We ran r2SCAN on CeMg intermetallic (P4/mmm) and found that its absorptive part of the interband relative permittivity at 3 eV is 10 and its absorptive part of the interband relative permittivity at 5 eV is 4.3.